First-principles data

SiGe in P3m1 by HSE06 → computed smallest direct gap 1.159 eV